At the isotropic Eliashberg theory in r2SCAN level, tetragonal TaNi<sub>3</sub> shows an isotropic Migdal–Eliashberg critical temperature of 0.0 K. According to isotropic Eliashberg theory in PBEsol, Sc<sub>3</sub>TaN<sub>4</sub> (Cmmm, orthorhombic) has an isotropic Migdal–Eliashberg critical temperature of 1.6 K.